Calculated properties

manganese silicon nitride (MnSiN2) (Pmc2_1, no. 26) was studied in DFT (r2SCAN), where its magnetization M equals 0.00 μB/atom.
KIn4(PF6)4Br (I4) (gap: G0W0) was studied in G0W0@r²SCAN, where its calculated lowest direct QP bandgap (G0W0, before subtracting the exciton binding energy) equals 7.09 eV.
Within r²SCAN+rVV10, BiTe2 (C2/m, no. 12) is found to have a shear modulus μ of 11 GPa and a modulus of elasticity in tension of 28 GPa.
Within hybrid DFT (HSE06), Bi2Ge2O7 (Fd-3m, no. 227) is found to have an E_form of -1.37 eV per atom.
CsNaCaI4 (Pnma) was studied in DFT (r2SCAN), where its shear modulus μ equals 6 GPa and its modulus of elasticity in tension equals 16 GPa.
KSbS2 (C2/c, no. 15) was studied in r²SCAN+rVV10, where its density equals 3.26 g cm⁻³, its decomposition energy ΔEd (compound minus competing phases) equals -24 meV atom⁻¹ and its cohesive energy (E_coh) equals 3.34 eV per atom. When it is measured, the density is 3.26 g/cm³ (monoclinic, X-ray density).
Within DFT (r2SCAN), Zr3TaC4 (Cmmm, no. 65) is found to have a transport spin polarization (negative if minority spins dominate) of 0.00 %, a smallest principal value of the plasma frequency tensor of 5.20 eV, an ωp (maximum over directions) of 5.26 eV, a bulk resistivity times mean free path, ρ0λ of 14.9 10⁻¹⁶ Ω m², a ρ0λ along the optimal transport axis of 14.6 10⁻¹⁶ Ω m² and a ρλ along the worst axis of 15.0 10⁻¹⁶ Ω m².
Ba4Pb3Ti4Nb4O24 (P-3m1, no. 164) was studied in DFT (r2SCAN), where its density equals 6.66 g cm⁻³, its decomposition energy ΔEd (compound minus competing phases) equals 67 meV atom⁻¹, its cohesive energy (E_coh) equals 6.20 eV per atom and its electronic DOS g(EF) equals 0.23 per eV per atom.
Within hybrid DFT (HSE06), Mg4GeO6 (R-3m, no. 166) is found to have a magnetization M of 0.00 μB/atom.
Within AMSET without the carriers' screening of phonons (r²SCAN's bands fitted to HSE06's, with spin-orbit coupling), Ag2ZnSiTe4 (I-4, no. 82) (temperature: 300, bands: hse06, carriers: electrons, doping: 19) is found to have a μn at 300 K from AMSET of 332 cm2/V·s, an AMSET electron mobility along the second-best axis at 300 K of 337 cm2/V·s, a ratio of POP to total scattering rate for electrons in the pristine crystal at T = 300 K of 87 %, an electron POP scattering rate at 300 K (undoped crystal) of 18.0 per ps, an electron mobility at n = 10¹⁹ cm⁻³ and 300 K (AMSET) of 159 cm2/V·s and a σ (AMSET, ne = 10¹⁹ cm⁻³, T = 300 K) of 254 S/cm.
Within DFT (r2SCAN), a (010) slab of ScGaS3 (Cc, no. 9) is found to have an E_surf of 0.43 J/m^2.
HfGe2N4 (P4122) was studied in hybrid DFT (HSE06), where its E_form equals -0.42 eV per atom.
Within DFT (r2SCAN), a (0001) slab of ScNb2MoC3H (R3m, no. 160) is found to have an E_surf of 1.17 J/m^2.
Within Boltzmann equation in the hybrid HSE06, SrHfGeO5 (C2/c, no. 15) (temperature: 300) is found to have an average lattice thermal conductivity at 300 K from the Boltzmann transport equation (HSE06) of 2.66 W/(m·K), a phonon thermal conductivity κph in the direction where it is lowest, from the Boltzmann equation with HSE06 at 300 K of 2.18 W/(m·K), a lattice thermal conductivity anisotropy ratio κ_max/κ_min at 300 K (BTE, HSE06) of 1.62, a HSE06 average phonon linewidth-to-frequency ratio at 300 K of 3.5 % and a relative coherence contribution to the lattice thermal conductivity at 300 K (BTE, HSE06) of 14.80 %.
A (210) slab of rock-salt lead telluride (Fm-3m, no. 225) was studied in r²SCAN+rVV10, where its E_surf equals 0.43 J/m^2.
BaCo2Ge2 (I4/mmm, no. 139) was studied in DFT (r2SCAN), where its maximum atomic magnetic moment μ_max equals 1.30 μ_B, its saturation magnetic polarisation Js equals 0.00 T, its absolute DOS spin polarization at EF equals 0.00 % and its E(lowest non-FM order) − E(FM) equals -26 meV per magnetic atom.